Computed values

Crystal, Space group, Method, Result
Fe3Al2Ge3, P-1, r²SCAN, closest Fe–Ge contact distance 2.32 Å; closest Fe–Al contact distance 2.39 Å
KCeCl5, C2/c, r²SCAN+rVV10, closest Ce–Cl contact distance 2.56 Å; closest K–Cl contact distance 3.13 Å